First-principles data

Task: estimate the r²SCAN+rVV10 result for NiGa2S4 (nickel thiogallate) (P-3m1, #164).
Answer: density 3.99 g/cm³ and energy above competing phases -21 meV/atom

Task: estimate the r²SCAN+D4 result for N2O6I2 (C2, #5).
Answer: density 3.02 g/cm³ and energy above competing phases 83 meV/atom

Q: What does DFT (PBE) give for La3AuI3 (P2_1/m, #11)?
A: The density is 6.17 g/cm³, the energy above competing phases is 20 meV/atom, the cohesive energy is 3.97 eV/atom and the states at Fermi level is 0.80 per eV per atom.

Task: estimate the r²SCAN+U result for YbNiO3 (P21/c).
Answer: density 8.97 g/cm³ and energy above competing phases 1 meV/atom

Q: What does DFT (r2SCAN) give for UO (uranium(II) oxide) (P6_3/mmc, #194)?
A: The density is 14.18 g/cm³, the cohesive energy is 6.63 eV/atom and the states at Fermi level is 0.30 per eV per atom.
In experiments on UO (rock salt, Fm-3m), the density is 14 g/cm³ (from lattice constant 4.93 A).

Q: What does DFT (PBEsol) give for Li7Rh7B4 (Cmmm, #65)?
A: The density is 6.18 g/cm³ and the states at Fermi level is 0.33 per eV per atom.

Task: estimate the r²SCAN+U result for CuCrO(PO4) (C2/c, #15).
Answer: density 4.47 g/cm³

Q: What does r²SCAN+rVV10 give for NaLuHf2O6 (Pmc2_1, #26)?
A: The density is 8.89 g/cm³, the energy above competing phases is 0 meV/atom and the cohesive energy is 7.21 eV/atom.

Q: What does DFT (r2SCAN) give for MgTa2O6 (magnesium ditantalate) (Cmmm, #65)?
A: The density is 7.76 g/cm³ and the cohesive energy is 6.93 eV/atom.

Q: What does r²SCAN+U give for FePO4 (ferric orthophosphate) (Pbca, #61)?
A: The density is 2.63 g/cm³ and the energy above competing phases is 30 meV/atom.
In experiments on it, the density is 2.663 g/cm³ (ζ, crystal structure).

Q: What does DFT (r2SCAN) give for LiSr4Al3N6 (Im-3m, #229)?
A: The density is 3.45 g/cm³, the energy above competing phases is 587 meV/atom and the cohesive energy is 4.04 eV/atom.

Q: What does r²SCAN+rVV10 give for Cs2SbCl6 (Fm-3m, #225) (spin-unpolarized)?
A: The density is 3.66 g/cm³, the cohesive energy is 3.06 eV/atom and the states at Fermi level is 0.466 per eV per atom.